We ran r2SCAN on a (11$\bar{2}$0) slab of Cu$_{3}$Ni in R$\bar{3}$m (6.2 Å thick) (remark: doubtful: it includes the strain energy of another functional's geometry) and found that its surface energy is 2.05 J/m².
When a (1 0 0) slab of Al$_{2}$In$_{3}$As$_{2}$Sb$_{3}$ in Imm2 (8.9 Å thick) is calculated with r2SCAN (remark: doubtful: it includes the strain energy of another functional's geometry), the surface energy is 0.54 J/m².
We ran MACE-MPA-0 (machine-learned potential) on a (11$\bar{2}$0) slab of Sb$_{2}$InP$_{3}$ in P$\bar{6}$m2 (7.0 Å thick) and found that its surface energy is 0.05 J/m².
We ran PBE on a (1 0 0) slab of ZrGeTe in P4/nmm (7.7 Å thick) and found that its surface energy is 1.10 J/m².
When a (10$\bar{1}$0) slab of Cu$_{2}$Ag in P$\bar{3}$m1 (11.7 Å thick) is calculated with PET-OMat-S (machine-learned potential), the surface energy is 1.00 J/m².
We ran PBE+D3(BJ) on a (0 1 0) slab of AlIn$_{2}$PAs$_{2}$ in Cm (8.3 Å thick) (remark: doubtful: it includes the strain energy of another functional's geometry) and found that its surface energy is 0.79 J/m².
When a (11$\bar{2}$0) slab of Ga$_{2}$InSbAs$_{2}$ in P3m1 (8.6 Å thick) is calculated with MACE-MPA-0 (machine-learned potential), the surface energy is 0.43 J/m².
When a (1 0 0) slab of Cu2Sb-type AlMnGe (5.8 Å thick) is calculated with PBEsol, the surface energy is 1.71 J/m².
We ran PBEsol on the (001) surface of FeTi2S2Se2 in C2/m (10.5 Å film) (remark: doubtful) and found that its surface energy is 1.37 J/m².
When a (0 0 1) slab of α-SrSi$_{2}$ (6.5 Å thick) is calculated with revTPSS (remark: doubtful: it includes the strain energy of another functional's geometry), the surface energy is 0.88 J/m².
We ran PBEsol on a (11$\bar{2}$0) slab of Ga$_{2}$In$_{3}$P$_{3}$As$_{2}$ in R3m (6.1 Å thick) and found that its surface energy is 0.68 J/m².
When a (0 1 0) slab of BiGaZr$_{2}$ in Amm2 (7.8 Å thick) is calculated with PET-OMAD-S (machine-learned potential), the surface energy is 1.46 J/m².
We ran r2SCAN on a (0 0 1) slab of delta-HfN (11.2 Å thick) (remark: doubtful: it includes the strain energy of another functional's geometry) and found that its surface energy is 1.66 J/m².
When a (11$\bar{2}$0) slab of AuPt in P$\bar{6}$m2 (9.7 Å thick) is calculated with LDA, the surface energy is 2.16 J/m².
We ran PBEsol on a (11$\bar{2}$0) slab of In$_{3}$P$_{2}$Sb in P3m1 (8.6 Å thick) and found that its surface energy is 0.49 J/m².
When a (1 1 0) slab of Ge$_{2}$Sb$_{2}$Te$_{5}$ in P$\bar{1}$ (10.1 Å thick) is calculated with PBEsol, the surface energy is 0.24 J/m².